Computed values

Ce2Pt8P [Amm2]
functional: r2SCAN
remark: the magnetic order is undecided
largest atomic moment: 0.91 μB
magnetisation: 0.11 T
size of the spin polarisation at Fermi level: 45 %
lead of parallel spins over the best other order: 1 meV per magnetic atom

6H-strontium manganite [P6_3/mmc]
functional: r2SCAN
largest atomic moment: 2.39 μB
magnetisation: 0.00 T
lead of parallel spins over the best other order: -97 meV per magnetic atom
experimental value: SrMnO3 (cubic, Pm-3m): ordered moment = 2.6 μB (for Mn, 77 K)

VP6O12 [R-3]
functional: r2SCAN
largest atomic moment: 0.07 μB
magnetisation: 0.04 T
size of the spin polarisation at Fermi level: 88 %

Cd3MnTe4 [Pmm2]
functional: HSE06
largest atomic moment: 4.52 μB
magnetisation: 0.00 T

Sr3BiO6 [R-3]
functional: r2SCAN
largest atomic moment: 0.17 μB
magnetisation: 0.07 T
size of the spin polarisation at Fermi level: 100 %
lead of parallel spins over the best other order: 12 meV per magnetic atom

Fe3Co [P4/mmm]
functional: r2SCAN
largest atomic moment: 2.87 μB
magnetisation: 2.49 T
size of the spin polarisation at Fermi level: 17 %
lead of parallel spins over the best other order: 220 meV per magnetic atom
experimental value: Fe3Co (phase not stated): saturation magnetisation = 2.504 T (298 K)

Mn2FeSn3 [Cmmm]
functional: r2SCAN
largest atomic moment: 3.33 μB
magnetisation: 0.00 T
size of the spin polarisation at Fermi level: 0.00 %
lead of parallel spins over the best other order: -7 meV per magnetic atom

Fe5Si [P-3m1]
functional: r2SCAN
largest atomic moment: 2.73 μB
magnetisation: 2.12 T
size of the spin polarisation at Fermi level: 48 %
lead of parallel spins over the best other order: 52 meV per magnetic atom

trirutile Ta2VO6
functional: r²SCAN+U
largest atomic moment: 2.15 μB
magnetisation: 0.00 T
lead of parallel spins over the best other order: -10 meV per magnetic atom

ZrMn4Al8 [I4/mmm]
functional: r2SCAN
largest atomic moment: 2.66 μB
magnetisation: 0.58 T
size of the spin polarisation at Fermi level: 42 %
lead of parallel spins over the best other order: 10 meV per magnetic atom

YCrB4 [Pbam]
functional: r2SCAN
largest atomic moment: 1.66 μB
magnetisation: 0.00 T
size of the spin polarisation at Fermi level: 0.00 %
lead of parallel spins over the best other order: -224 meV per magnetic atom

Er2CoGe2 [C2/m]
functional: r2SCAN
remark: 4f moments left out
largest atomic moment: 0.80 μB
magnetisation: 0.00 T
size of the spin polarisation at Fermi level: 0.00 %
lead of parallel spins over the best other order: -9 meV per magnetic atom

LaRhSbO6 [P312]
functional: r2SCAN
remark: the magnetic order is undecided
largest atomic moment: 0.52 μB
magnetisation: 0.09 T
lead of parallel spins over the best other order: 0.0 meV per magnetic atom

Mn2CrO6 [P-31m]
functional: r2SCAN
remark: the magnetic order is undecided
largest atomic moment: 2.34 μB
magnetisation: 0.00 T

Ti11O18 [P1]
functional: r2SCAN
remark: the magnetic order is undecided
largest atomic moment: 0.13 μB
magnetisation: 0.01 T
size of the spin polarisation at Fermi level: 10 %
lead of parallel spins over the best other order: 1 meV per magnetic atom

DyTiFe5Co6 [Imm2]
functional: r2SCAN
remark: 4f moments left out
largest atomic moment: 2.87 μB
magnetisation: 1.46 T
size of the spin polarisation at Fermi level: 53 %
lead of parallel spins over the best other order: 89 meV per magnetic atom